Task: estimate the transition-state theory on optB88-vdW//r2SCAN+rVV10 result for (cyclopentadienyl)trimethoxohafnium adsorbed on a full inhibitor layer of butanethiol (bound by BuSH → C4H9* + S* + ½ H2; 2.7 per nm²), less one molecule per cell, on clean tungsten (110) surface (1.48 nm² surface unit cell, gas-phase pressure of 10 Pa) (remark: not checked against measurements; with estimated vibrations).
Answer: base-10 logarithm of the equilibrium fractional coverage of the intact adsorbate at 250 °C, without reactions -4.2

Task: estimate the transition-state theory on r2SCAN+rVV10 result for bis(ethylcyclopentadienyl)ruthenium adsorbed on a full inhibitor layer of butylamine (bound by BuNH2 → C4H10N* + ½ H2; 2.5 per nm²), less one molecule per cell, on clean ruthenium (0001) surface (1.57 nm² surface unit cell, gas-phase pressure of 10 Pa) (remark: not checked against measurements; with estimated vibrations).
Answer: base-10 logarithm of the equilibrium fractional coverage of the intact adsorbate at 250 °C, without reactions 0.0

Task: estimate the transition-state theory on rev-vdW-DF2//r2SCAN+rVV10 result for HfCl4 adsorbed on a full inhibitor layer of butanethiol (bound by BuSH → C4H9S* + H*; 5.1 per nm²), less one molecule per cell, on bare C54-phase TiSi2(001) (1.57 nm² surface unit cell, gas-phase pressure of 10 Pa) (remark: not checked against measurements; it binds more strongly between the inhibitors; rates may be too high at low temperature; the slab has a lower form; with estimated vibrations).
Answer: base-10 logarithm of the equilibrium fractional coverage of the intact adsorbate at 250 °C, without reactions -9.3

Task: estimate the transition-state theory on rev-vdW-DF2//r2SCAN+rVV10 result for MoO2Cl2 adsorbed on a full inhibitor layer of methanethiol (bound by MeSH → CH3S* + ½ H2; 7.8 per nm²), less one molecule per cell, on clean molybdenum (110) surface (1.54 nm² surface unit cell, gas-phase pressure of 10 Pa) (remark: not checked against measurements; the inhibitors move aside, over an unknown barrier; with estimated vibrations).
Answer: base-10 logarithm of the equilibrium fractional coverage of the intact adsorbate at 400 °C, without reactions 0.0

Task: estimate the transition-state theory on HSE06-D3(BJ)//r2SCAN+rVV10 result for tris(tert-butoxy)(hydroxy)silane adsorbed on a-Si3N4 surface bearing 4.3 NH2 groups and 4.3 NH groups per nm² (1.16 nm² surface unit cell, gas-phase pressure of 10 Pa) (remark: not checked against measurements; crowded by its periodic images; one patch of a glass that a learned potential made; the slab has a lower form).
Answer: base-10 logarithm of the equilibrium fractional coverage of the intact adsorbate at 250 °C, without reactions -1.1

Q: What does transition-state theory on r2SCAN+rVV10 give for HfCl4 adsorbed on hydroxylated monoclinic ZrO2(-111), with 4.5 bridging OH per nm² (1.33 nm² cell, gas at 10 Pa) (remark: not checked against measurements; includes a rearrangement of the surface)?
A: The base-10 logarithm of the equilibrium fractional coverage of the intact adsorbate at 250 °C, without reactions is 0.0.

Task: estimate the transition-state theory on r2SCAN+rVV10 result for (1-ethyl-1,4-cyclohexadiene)(ethylbenzene)ruthenium adsorbed on a full inhibitor layer of trimethoxy(propyl)silane (bound by Si(nPr)(OMe)3 → SiC5H13O2* + CH3O*; 1.7 per nm²), less one molecule per cell, on bare TiN(100) surface (1.78 nm² surface unit cell, gas-phase pressure of 10 Pa) (remark: not checked against measurements; with estimated vibrations).
Answer: base-10 logarithm of the equilibrium fractional coverage of the intact adsorbate at 250 °C, without reactions -4.6

Task: estimate the transition-state theory on HSE06-D3(BJ)//r2SCAN+rVV10 result for GeH4 adsorbed on amorphous SiO2 dried to 1.4 free OH per nm², with strained Si atoms exposed (1.45 nm² surface unit cell, gas-phase pressure of 10 Pa) (remark: not checked against measurements; one patch of a glass that a learned potential made; the slab has a lower form).
Answer: base-10 logarithm of the equilibrium fractional coverage of the intact adsorbate at 250 °C, without reactions -6.8